{"compound": "Cd7HgS7Se", "space_group": "No. 160", "system": "+1% uniaxial strain along [0001]", "method": "Stillinger-Weber (force field)", "volume [Å³/atom]": 25}